cubic Mo (space group Im-3m), Zr randomly substituted for Mo, 12.0 for every 100 atomic sites of the perfect crystal / GGA-PBEsol / shortest distance from Zr to the nearest Zr: 2.78 Å / shortest distance from Zr to the nearest Mo: 2.69 Å / shortest distance from Mo to the nearest Mo: 2.59 Å